Calculated properties

KLiSe (P4/nmm)
functional: HSE06@PBE
computed E_g: 3.59 eV

GdNaSe2 (R-3m)
functional: r2SCAN
softest optical mode frequency at q = 0 (negative if unstable): 108.1 cm^-1

Cd3Mg3S4Te2 (P3m1)
functional: PBEsol
softest optical mode frequency at q = 0 (negative if unstable): 21.50 cm^-1

AuIrSc4 (P4/mmm)
functional: PET-OMat-S (machine-learned potential)
atomic volume: 20.8 Å³ per atom

BeCdSeTe (P3m1)
functional: r2SCAN
formation energy per atom: -0.56 eV atom⁻¹

CdCoSe4Sn (I-4)
functional: PBEsol
remark: not the ground state
softest optical mode frequency at q = 0 (negative if unstable): 54.25 cm^-1

NbRu6Si4W (I4/mmm), uniaxial strain ∥ [001]: -1%
functional: PBEsol
atomic volume: 13.1 Å³ per atom

Ge2Hf2NbTa (Immm)
functional: PBEsol
atomic volume: 17.9 Å³ per atom

Ca4Cl5P (C2/m)
functional: WC
atomic volume: 27.0 Å³ per atom

AsCu (P-3m1)
functional: HSE12s
average DOS within approximately ±0.2 eV of the Fermi level: 0.315 states/eV per atom
average Fermi velocity: 8.926 10⁵ m/s

AsCu2Ge4Sb5 (Cm)
functional: r2SCAN
mean interatomic distance between arsenic and its 4 nearest neighbouring atoms: 2.406 Å
mean interatomic distance between antimony and its 4 nearest neighbouring atoms: 2.633 Å

I4KRb3 (Cmmm)
functional: LDA
formation energy per atom: -2.01 eV atom⁻¹